First-principles data

Task: estimate the PBEsol result for migration of the Si(Nb)–Va(Nb) pair in columbium (Nb) in Im3̄m (path: the lowest for long-range travel) (remark: this method makes the host too soft in shear; an unconfirmed saddle; this method missed its lab check).
Answer: slope of the migration barrier with tensile biaxial strain in the (110) plane (minimum over orientations) -25 meV/%, slope of the migration barrier with tensile biaxial strain in the (110) plane (maximum over orientations) 0 meV/% and slope of the migration barrier with tensile strain under uniaxial stress along [100] -8 meV/%